Formula & Case & Theory & Remark & Harmonic frequency ω [cm⁻¹] \\
\hline
(101)-oriented alpha-cristobalite SiO2 with 4.9 Q3 Si-OH surface sites per nm² & band of the C-C stretch of CH3 bonded to C (mixed with the C-C stretch of CH bonded to two C and Ru; the higher in wavenumber of 2 such; one mode per cell) at the reacting site after the step O-H* + Ru(EtCp)(dmpd) → O-Ru(dmpd)* + EtCpH (dmpd = 2,4-dimethylpentadienyl), 1.6 nm² cell & rev-vdW-DF2 & such values missed their lab check in r2SCAN+rVV10; the product may have lower forms & 1268 \\